Simulation summary

Mn2Fe4Ga2C in P4/mmm, tetragonal by r2SCAN meta-GGA => second-order elastic constant C12 17.8 GPa, second-order elastic constant C66 34.6 GPa
Co(CO3)(O2) in P1, triclinic by r²SCAN+U+rVV10 => E above hull 124 meV per atom, density 3.06 g/cc
Na2BiF6 in P4_2/mnm, tetragonal by r2SCAN meta-GGA => net magnetization 0.0 μB per atom
Ba2MgIr2Ga in Ibam, orthorhombic, 193Ir Mössbauer resonance by r2SCAN meta-GGA => quadrupole splitting ΔEQ of Ir -1.09 mm/s, iridium electric field gradient (Vzz) -6.29 ×10²¹ V/m², electric field gradient asymmetry η at the iridium nucleus 0.87
Sb4S3 in R-3m by HSE06+SOC => undoped thermopower S at 900 K with relaxation time inversely proportional to the DOS 1 μV/K
ZrNiRhPd in Pmmm by r²SCAN+SOC => Rh orbital moment for magnetization along the b axis 0.015 μ_B
IrPdZnGa in P4mm, tetragonal, 193Ir Mössbauer resonance by r2SCAN meta-GGA => quadrupole splitting ΔEQ of Ir 0.11 mm/s
kyanite-type Al2GeO5 in P-1, triclinic, antisite aluminum on the germanium sublattice (AlGe), Wyckoff position 2i (0.31, 0.29, 0.67), at the chemical potential limit that most favours the defect by r²SCAN with HSE06 band edges (remark: further charges may be stable) => E_form at the VBM (q = 0) 1.61 eV, E_form at the VBM (q = -1) 3.42 eV
monoclinic ZrO2, silicon incorporated on the oxygen sublattice (SiO), Wyckoff 4e, fractional coordinates (0.43, 0.17, 0.66), defect formation energy minimized over allowed chemical potentials by r²SCAN with HSE06 band edges (remark: further charges may be stable) => E_form at the VBM (q = +1) 1.14 eV
wolframite InTaO4 in P2/c, interstitial In, in the growth that favours it most by r²SCAN with HSE06 band edges (remark: further charges may be stable) => E_form (EF at midgap) 1.48 eV
MnPtSe4 in P2/m, monoclinic by r²SCAN+rVV10 => volume dependence of the magnetic moment, ∂ln m/∂ln V 0.05, bulk modulus −V(∂P/∂V) 15.8 GPa
C26H10N4S4 in P-1, triclinic by r²SCAN+rVV10 shifted to the HSE06 gap => index of refraction n for 589 nm light 1.44
NiAu2InO6 in C2/c, monoclinic by r²SCAN+U => Au NQCC (absolute value) 119 MHz, position of the highest-frequency peak in the gold NQR spectrum 67.0 MHz
Na2Ga2GeO6 in C2/m, monoclinic, magnesium incorporated on the gallium sublattice (MgGa), under the most favorable growth conditions for the defect by r²SCAN with HSE06 band edges (remark: further charges may be stable) => E_form (EF at midgap) 0.75 eV
BaLaAuTe2Se in Cmcm, orthorhombic by r²SCAN+SOC (remark: The undoped crystal's own electrons and holes change the coefficient by 10 μV/K or more up to 10¹⁸ per cm³ at 900 K, and the second set's often at heavier doping and lower temperature too. Those values hang on the gap, and on giving electrons and holes the same relaxation time. r2SCAN usually makes a gap too narrow. HSE06 gives these bands a gap of 1.31 eV) => intrinsic thermopower at 600 K -18 μV/K
ZnGeAs2 in P-4m2, tetragonal by HSE06+SOC => σa/τ (undoped, 300 K) 0.16 ×10¹⁸ per Ω m s, σa/τ (undoped, 600 K) 1.3 ×10¹⁸ per Ω m s, σa/τ (undoped, 900 K) 3.5 ×10¹⁸ per Ω m s, relaxation-time-normalized electrical conductivity of the undoped crystal parallel to the c axis at 300 K 0.12 ×10¹⁸ per Ω m s, relaxation-time-normalized electrical conductivity of the undoped crystal parallel to the c axis at 600 K 0.99 ×10¹⁸ per Ω m s, relaxation-time-normalized electrical conductivity of the undoped crystal parallel to the c axis at 900 K 2.7 ×10¹⁸ per Ω m s
Sc3Fe2Si3 in Cmcm by r2SCAN meta-GGA => Weiss temperature θW -332 K
AgGaTeSe in I2_12_12_1, orthorhombic by GW (G0W0 from r²SCAN) => calculated Eg 1.5 eV
MgB9N in R-3m, rhombohedral, silicon incorporated on the nitrogen sublattice (SiN) by HSE06 hybrid DFT => ε(+1/0) − Ev 1.04 eV, Ec − ε(+1/0) 1.33 eV, ε(0/−1) − Ev 2.00 eV, Ec − ε(0/−1) 0.37 eV
TaNi2 on AlGaN2(0001) by r2SCAN meta-GGA => interfacial energy 1.25 J m⁻²
Ba2SrTe3 in P-3m1, trigonal by r²SCAN+SOC => Seebeck coefficient along c at zero doping and T = 900 K -314 μV/K
Ca3IrAl3Ge2 in P-62m, hexagonal, 193Ir Mössbauer resonance by r2SCAN meta-GGA => quadrupole splitting ΔEQ of Ir -2.38 mm/s, iridium electric field gradient (Vzz) -15.4 ×10²¹ V/m², electric field gradient asymmetry η at the iridium nucleus 0.00
K4MnNp3S8 in R-3m, rhombohedral by HSE06 hybrid DFT => calculated Eg 0.5 eV
Y3OsO7 in C222_1, orthorhombic by r2SCAN meta-GGA => osmium electric field gradient (Vzz) 21.9 ×10²¹ V/m², electric field gradient asymmetry η at the osmium nucleus 0.52, Os NQCC (absolute value) 455 MHz, position of the highest-frequency peak in the osmium NQR spectrum 237 MHz